ZrGeO₄ (P4/nbm), neutral F interstitial defect, 24-site supercell by r²SCAN → displacement d_max of the most displaced host atom 0.181 Å
ordered Rb₀.₅K₁.₅SeBr₆ (P4̄m2) by PBE (remark: doubtful) → directional harmonic mean hole mass ⟨1/mh*⟩⁻¹ 1.196 m_0
Ga₂InN₃ (P3̄m1) by PBEsol → calculated smallest valence-to-conduction band gap at the same k-point 1.262 eV
InAl2As2Sb (Imm2), (010) surface, 4.2 Å film by r2SCAN+D3(BJ) (remark: doubtful: it includes the strain energy of another functional's geometry) → surface formation energy 0.67 J m⁻²
Ca3Ag3As2P (P-62m) by MS2 (remark: doubtful: it includes the strain energy of another functional's geometry) → formation energy referenced to the P6̄2m phases of CaAgAs and CaAgP 10.04 meV per atom
ordered Mg₀.₅Hg₀.₅Se₀.₅Te₀.₅(112̄0) surface (P3m1), thickness t = 8.9 Å by HSEsol → CBM depth below vacuum 4.26 eV
ZrTiH2 (Pmmm), W substituting for Ti, 1 in 8 by PBEsol → a-axis length 2.990 Å, b-axis length 3.073 Å, c 4.834 Å, mean dopant-site bond length (CN = 4) 1.837 Å, ΔV_atom/V_atom -0.852 %
TiSiC₂(112̄0) surface (P3m1), thickness t = 6.4 Å by PBE → calculated smallest valence-to-conduction band gap at the same k-point 0.909 eV
ordered GaP₀.₂₅As₀.₇₅(112̄0) surface (R3m), thickness t = 8.0 Å by SevenNet-l3i5 (machine-learned potential) → surface formation energy 0.58 J m⁻²
anti-CdI2-type Ta₂C, neutral Ta-site vacancy, biaxially strained by -1.5% in the (0001) plane, supercell of 27 atoms, carbon-rich by PET-OMAD-S (machine-learned potential) → E_f 3.55 eV
Nb2Mo2Ge3Si5 (Amm2), neutral Ge vacancy (site 3 of 3), 36-atom cell, from the pure elements by PET-MAD-S 1.6 (machine-learned potential) → E_f 2.10 eV
TiMoN₂ (P6̄m2), substitutional S impurity at the N site, 1 in every 18 substituted by PBEsol → DOS near EF (about ±0.4 eV) 0.540 states/eV per atom